We ran HSE06 on Mg-site Cu (site 1 of 2) in ordered Mg$_{0.4}$Cd$_{0.6}$S (space group R3m) (1 in 8) and found that its substitutional energy is 3.37 eV.
When Al-site Co in AlPS$_3$Se (space group P1) (1 in 6) is calculated with r2SCAN, the substitutional energy is 2.57 eV.
When Pt-site Zn (next to 4 Cu and 8 Pt) in CuPt$_6$Sb (space group P4/mmm) (1 in 24) is calculated with HSE06 (remark: doubtful: it includes the strain energy of another functional's geometry), the substitutional energy is -1.18 eV.
When Te-site Sb in ordered AgAlSe$_{1.5}$Te$_{0.5}$ (space group C2) (1 in 4) is calculated with PET-OMat-S+D3(BJ) (machine-learned potential), the substitutional energy is 1.40 eV.
We ran MACE-MPA-0 (machine-learned potential) on Ta-site Sc (site 2 of 2) in ordered Ta$_{0.8}$Nb$_{0.2}$Ir (space group P4/mmm) (1 in 16) and found that its substitutional energy is -0.09 eV.
We ran LDA on W substituting for Co (6-fold site) in Hf4Co7Ge6 (space group Im-3m) (1 in 14) (remark: doubtful: it includes the strain energy of another functional's geometry) and found that its substitutional energy is 1.01 eV.
We ran r2SCAN on Mg-site Cu (14-fold site) in AgAu$_4$Mg$_2$Zn (space group P4/mmm) (1 in 8) and found that its substitutional energy is 1.46 eV.
We ran r2SCAN+SOC on Au-site Cd in Ag$_2$AuSn (space group I$\bar{4}$m2) (1 in 8) (remark: doubtful: it includes the strain energy of another functional's geometry) and found that its substitutional energy is 0.49 eV.
We ran r2SCAN+SOC on C-site N (next to 3 Nb and 1 Si) in C$_4$Nb$_2$SiTa (space group P3m1) (1 in 16) (remark: doubtful: it includes the strain energy of another functional's geometry) and found that its substitutional energy is -1.76 eV.
We ran r2SCAN-L on Sc-site Hf in BiPSc$_2$ (space group R$\bar{3}$m) (1 in 14) (remark: doubtful: it includes the strain energy of another functional's geometry) and found that its substitutional energy is 0.82 eV.
We ran r2SCAN on Ni-site Ga in HfNi$_2$Si$_2$ (space group I4/mmm) (1 in 10) and found that its substitutional energy is 1.58 eV.
We ran PET-MAD-S 1.6+D3(BJ) (machine-learned potential) on Al substituting for In (site 2 of 5) in In5GaP4Sb2 (space group Cm) (1 in 15) and found that its substitutional energy is -0.43 eV.